{"formula": "CsBa2Ta3O10", "sg": "P4/mmm", "xc": "HSE", "calculated direct band gap [eV]": 3.81, "bandgap calculated with spin–orbit coupling (SOC) [eV]": 3.41}